Simulation summary

Calculations on a free-standing (0001) film of 8 cation layers cut from α (corundum, R-3c) Al2O3 (indexed on a 4.8 × 4.8 × 13.0 Å cell, with 2 H2O taken up on each face per 20 Å² cell) with LDA on r²SCAN+rVV10 geometries (remark: not checked against measurements) yield a ΔE vs. bulk α phase (R-3c) + free H₂O at 0 K of -115.5 meV per cation.